Crystal & Space group & System & Theory & Remark & Defect formation enthalpy ΔH_f [eV] \\
\hline
Ta2WMoSe8 & Pmm2 & V_{Se}⁰ defect (next to 2 Ta and 1 W), 24-atom cell, chemical potentials of the pure elements & vdW-DF-C09 & doubtful: it includes the strain energy of another functional's geometry & 2.83 \\
Mg2Zn3O5 & R3m & neutral Zn vacancy (site 2 of 3), 30-atom cell, from the pure elements & r²SCAN & - & 6.14 \\